YScN2 (space group I41/amd), (110) surface, 13.3 Å film by r²SCAN+D3(BJ)-ATM => electron affinity (EA) 2.29 eV
Na2SrO2(11-20) slab (space group P-3m1), 7.5 Å slab by DFT-LDA => electron affinity (EA) 1.51 eV